Calculated properties

formula	system	method	remark	energy of the transition state relative to the neutral passivated site alone and a hole at the valence edge of In0.5Ga0.5As [eV]
As DB [one Al, one Ga, one In back-bonded] near the Al2O3/As-terminated In0.5Ga0.5As(001) interface	1.0 Å into the In0.5Ga0.5As from interface 2, the lower As-terminated (001) face of In0.5Ga0.5As against Al2O3, total charge +1, reaction: As-H → bare As + H in a nearby bond	r²SCAN	one path at one site in one model; the bonds that change differ from those named; an end point may not be fully relaxed; more than one step, with one saddle converged; not checked against measurements	1.56